- an O vacancy with added NH near the interface of amorphous Al2O3 on amorphous InGaZn4O7, 0.1 Å into the amorphous Al2O3 from interface 1: TASK (remark: one site in one model; the passivant doesn't stay bonded at the defect; includes a wider rearrangement of the stack; the same calculation in HSE06 missed its lab check) transition level above valence band of amorphous InGaZn4O7 (+2/0) 0.50 eV
- O vacancy with added N near the amorphous HfO2/amorphous InGaZn4O7 interface, 0.6 Å into the a-InGaZn4O7 from interface 1: r2SCAN (remark: one site in one model; the glass itself may hold the carrier; the same calculation in HSE06 missed its lab check) transition level above valence band of amorphous InGaZn4O7 (+1/-1) 0.81 eV